Task: estimate the PBEsol result for Cd5Zn5S2Te8 (space group Cm) (+2% biaxial strain in the (100) plane).
Answer: cell volume per atom 30 Å³ per atom

Task: estimate the LDA result for NaFeSe2 (space group C2221).
Answer: magnetic moment per atom 0.0 μ_B/atom

Q: What does PW91 give for GeSb2S4 (space group I-4m2, No. 119)?
A: The formation enthalpy is -0.3 eV atom⁻¹.

Q: What does PBE give for NiFe5 (space group Cmmm, No. 65)?
A: The magnetic moment per atom is 2.3 μ_B/atom.